DFT results

crystal & symmetry & case & method & remark & result \\
\hline
tetragonal Ti$_2$Nb$_5$Mo & I4/mmm & tungsten atom occupying a niobium lattice site (W$_{Nb}$) (14-fold site), sublattice concentration 1/20 & DFT-HSE06 & - & D(E) averaged from about 0.4 eV below to about 0.4 eV above E$_F$ 1.091 states/eV per atom \\
trigonal Ru$_2$RhAl$_3$ & P-3m1 & - & HSE12s & - & D(E) averaged from about 0.4 eV below to about 0.4 eV above E$_F$ 0.283 states/eV per atom \\
orthorhombic Co$_6$Ga$_5$Ge & Cmmm & neutral vacant cobalt site (Vac$_{Co}$) (next to 6 Co, 6 Ga and 2 Ge), cell size N$_{atoms}$ = 36 & DFT-r2SCAN & - & D(E) averaged from about 0.4 eV below to about 0.4 eV above E$_F$ 0.444 states/eV per atom; spin polarization near E$_F$ 18.41 %; total magnetization of the cell 8.002 μ_B; maximum atom-resolved spin moment 0.820 μ_B \\
tetragonal MgLaZn$_2$In & I-4m2 & - & r²SCAN+SOC & - & D(E) averaged from about 0.4 eV below to about 0.4 eV above E$_F$ 0.497 states/eV per atom \\
orthorhombic PdCuSn$_4$ & Fmmm & - & DFT-HSE06 & - & D(E) averaged from about 0.4 eV below to about 0.4 eV above E$_F$ 0.348 states/eV per atom \\
hexagonal TaZn$_3$ & P6$_3$/mmc & - & WC & - & D(E) averaged from about 0.4 eV below to about 0.4 eV above E$_F$ 0.351 states/eV per atom \\
D019 MoIr$_3$ & - & indium atom occupying an iridium lattice site (In$_{Ir}$), sublattice concentration 1/18 & optB88-vdW & - & D(E) averaged from about 0.4 eV below to about 0.4 eV above E$_F$ 0.713 states/eV per atom \\
fluorite-type AuIn$_2$ & - & vanadium atom occupying a gold lattice site, sublattice concentration 1/8 & AM05 & - & D(E) averaged from about 0.4 eV below to about 0.4 eV above E$_F$ 0.422 states/eV per atom; spin polarization near E$_F$ 4.32 %; total magnetization of the cell 2.731 μ_B; maximum atom-resolved spin moment 2.507 μ_B \\
orthorhombic Ta$_6$NbMo & Cmmm & tungsten atom occupying a molybdenum lattice site (W$_{Mo}$), sublattice concentration 1/4 & DFT-PBEsol & - & D(E) averaged from about 0.4 eV below to about 0.4 eV above E$_F$ 1.221 states/eV per atom \\
SnGe11 & Pm & - & SCAN & - & D(E) averaged from about 0.4 eV below to about 0.4 eV above E$_F$ 0.052 states/eV per atom \\
orthorhombic CrCoB & Fmmm & neutral vacant chromium site (Vac$_{Cr}$), cell size N$_{atoms}$ = 36 & DFT-r2SCAN & doubtful & D(E) averaged from about 0.4 eV below to about 0.4 eV above E$_F$ 0.561 states/eV per atom; spin polarization near E$_F$ 11.87 %; total magnetization of the cell 15.06 μ_B; maximum atom-resolved spin moment 2.258 μ_B \\
monoclinic RuPd$_3$Si$_4$ & Pm & - & DFT-PBEsol & - & D(E) averaged from about 0.4 eV below to about 0.4 eV above E$_F$ 0.279 states/eV per atom \\
CaMg4Pd2 & P42/mnm & - & DFT-HSE06 & - & D(E) averaged from about 0.4 eV below to about 0.4 eV above E$_F$ 0.368 states/eV per atom \\
Y2PtN2 & I4/mmm & neutral Pt interstitial, 25-atom cell & BEEF-vdW & - & D(E) averaged from about 0.4 eV below to about 0.4 eV above E$_F$ 0.143 states/eV per atom \\
rhombohedral Pd$_2$AgCuIn & R3m & neutral vacant silver site (Vac$_{Ag}$), cell size N$_{atoms}$ = 35 & DFT-r2SCAN & - & D(E) averaged from about 0.4 eV below to about 0.4 eV above E$_F$ 0.489 states/eV per atom \\
Zr3AgZn2 & P4/mmm & - & DFT-HSE06 & doubtful: it relaxed to a cell whose proportions differ from the given one's by over 8% & D(E) averaged from about 0.4 eV below to about 0.4 eV above E$_F$ 0.528 states/eV per atom \\
rhombohedral Hf$_3$NbO & R-3m & - & DFT-PBEsol & - & D(E) averaged from about 0.4 eV below to about 0.4 eV above E$_F$ 0.701 states/eV per atom \\
triclinic Pd$_5$Se & P-1 & - & DFT (LDA) & - & D(E) averaged from about 0.4 eV below to about 0.4 eV above E$_F$ 0.784 states/eV per atom \\
V2W5C2N5 & P3m1 & Mo substituting for W (site 4 of 5), 20% Mo & r²SCAN+SOC & - & D(E) averaged from about 0.4 eV below to about 0.4 eV above E$_F$ 0.321 states/eV per atom \\
Y4AsSe3 & Pm-3m & Lu substituting for Y (next to 2 As and 4 Se), 1 in 16 & DFT-HSE06 & - & D(E) averaged from about 0.4 eV below to about 0.4 eV above E$_F$ 0.394 states/eV per atom \\
monoclinic SnGe$_5$C$_2$ & Cm & phosphorus atom occupying a carbon lattice site (P$_{C}$) (next to 4 Ge), sublattice concentration 1/8 & OFR2 & - & D(E) averaged from about 0.4 eV below to about 0.4 eV above E$_F$ 0.123 states/eV per atom \\
rhombohedral PdRhSe$_3$ & R-3 & scandium atom occupying a rhodium lattice site (Sc$_{Rh}$), sublattice concentration 1/6 & DFT-HSE06 & - & D(E) averaged from about 0.4 eV below to about 0.4 eV above E$_F$ 0.434 states/eV per atom \\
cubic Ti$_4$Cu$_2$O & Fd-3m & iridium atom occupying a copper lattice site (Ir$_{Cu}$), sublattice concentration 1/8 & DFT-r2SCAN & - & D(E) averaged from about 0.4 eV below to about 0.4 eV above E$_F$ 0.692 states/eV per atom; spin polarization near E$_F$ -10.49 %; total magnetization of the cell 6.34 μ_B; maximum atom-resolved spin moment 0.470 μ_B \\
hexagonal TaNbCN & P6$_3$mc & - & DFT-r2SCAN & - & D(E) averaged from about 0.4 eV below to about 0.4 eV above E$_F$ 0.299 states/eV per atom \\
W3Ni2N & P4132 & C substituting for N, 1 in 4 & DFT-HSE06 & - & D(E) averaged from about 0.4 eV below to about 0.4 eV above E$_F$ 0.467 states/eV per atom \\
hexagonal TaCu$_2$ & P6/mmm & niobium atom occupying a tantalum lattice site (Nb$_{Ta}$), sublattice concentration 1/12 & DFT-HSE06 & - & D(E) averaged from about 0.4 eV below to about 0.4 eV above E$_F$ 0.245 states/eV per atom \\
Ca2PdZn3Al4 & P-4m2 & - & DFT-r2SCAN & - & D(E) averaged from about 0.4 eV below to about 0.4 eV above E$_F$ 0.429 states/eV per atom \\
V5Rh4Pd & P4/mmm & Ni substituting for Rh (site 1 of 2), 25% Ni & optB86b-vdW & - & D(E) averaged from about 0.4 eV below to about 0.4 eV above E$_F$ 1.116 states/eV per atom \\
tetragonal YPd$_5$Sn & P4/mmm & - & DFT-PBEsol & - & D(E) averaged from about 0.4 eV below to about 0.4 eV above E$_F$ 0.224 states/eV per atom; Hill-averaged shear modulus G$_H$ 51.60 GPa; polycrystalline Young's modulus (Hill) 138.2 GPa; second-order elastic constant C$_{11}$ 186.4 GPa; second-order elastic constant C$_{12}$ 119.7 GPa; second-order elastic constant C$_{13}$ 121.3 GPa \\
tetragonal MgIn$_4$Ga$_4$ & I4/mmm & neutral hydrogen interstitial (H$_{i}$), cell size N$_{atoms}$ = 27 & TASK & - & D(E) averaged from about 0.4 eV below to about 0.4 eV above E$_F$ 0.349 states/eV per atom \\
cubic SnPtGe & F-43m & neutral vacant tin site (Vac$_{Sn}$), cell size N$_{atoms}$ = 24 & MS-B86bl & - & D(E) averaged from about 0.4 eV below to about 0.4 eV above E$_F$ 0.352 states/eV per atom \\
Ca5AuSi2 & Fmmm & Na substituting for Ca (site 2 of 3), 1 in 20 & DFT-PBEsol & - & D(E) averaged from about 0.4 eV below to about 0.4 eV above E$_F$ 0.584 states/eV per atom \\